With r2SCAN+rVV10, we obtain for the reaction HfCp(NMe2)3 → C11H22HfN3* + H* (by C-H scission; HfCp(NMe2)3 = (cyclopentadienyl)tris(dimethylamido)hafnium) at a full inhibitor layer of isopropanol (bound by iPrOH → C3H7O* + ½ H2; 4.0 per nm²), less one molecule per cell, on bare W(110) (1.48 nm² cell) (remark: an unconfirmed saddle) a Bader charge of the reacting W atom at the transition state of 0.22 e, a Bader charge of the reacting C atom at the transition state of 0.18 e and a Bader charge of the reacting H atom at the transition state of -0.19 e. With harmonic transition-state theory on rev-vdW-DF2, we obtain for the conversion of cyclo[CH(SiCl₃)CHCHCHCH]* to cyclo[CH(SiCl₂)CHCHCHCH]* + Cl* over Si-terminated t-MoSi₂(112) (t = tetragonal) (remark: this method missed its lab check on barriers; the surface itself rearranges) a log10 of the backward rate constant in s⁻¹ (300 °C, per site at unit coverages) of -8.1.